{"formula": "CaPt2Ga4", "sg": "Pnma", "xc": "DFT (r2SCAN)", "dNN(Pt–Ga) [Å]": 2.53, "dNN(Ca–Ga) [Å]": 3.00}
{"formula": "VWFe2", "sg": "P4/mmm", "xc": "DFT (r2SCAN)", "dNN(V–Fe) [Å]": 2.53, "dNN(W–Fe) [Å]": 2.63}
{"formula": "ScRhPdBi", "sg": "F-43m", "xc": "DFT (r2SCAN)", "dNN(Rh–Bi) [Å]": 2.87, "dNN(Sc–Pd) [Å]": 2.87, "dNN(Sc–Rh) [Å]": 2.87}
{"formula": "KPu(SO4)2", "sg": "P-1", "xc": "r2SCAN+U", "dNN(S–O) [Å]": 1.47, "dNN(Pu–O) [Å]": 2.43, "dNN(K–O) [Å]": 2.67}
{"formula": "(H3O)Cr(H5O2)F5·2H2O", "sg": "Pc", "xc": "r2SCAN+U+rVV10", "dNN(O–H) [Å]": 0.98, "dNN(H–F) [Å]": 1.52, "dNN(Cr–F) [Å]": 1.89}
{"formula": "Ho3FeB7", "sg": "Cmcm", "xc": "DFT (r2SCAN)", "first-neighbor distance r(B–B) [Å]": 1.70, "dNN(Fe–B) [Å]": 2.25, "dNN(Ho–B) [Å]": 2.59}
{"formula": "RbLaCu2F8", "sg": "I422", "xc": "DFT (r2SCAN)", "dNN(Cu–F) [Å]": 1.88, "dNN(La–F) [Å]": 2.43, "dNN(Rb–F) [Å]": 2.78}
{"formula": "AuGe13Si17P", "sg": "Pm", "xc": "DFT (r2SCAN)", "dNN(Si–P) [Å]": 2.26, "first-neighbor distance r(Si–Si) [Å]": 2.35, "dNN(Ge–Si) [Å]": 2.39, "dNN(Au–Si) [Å]": 2.40}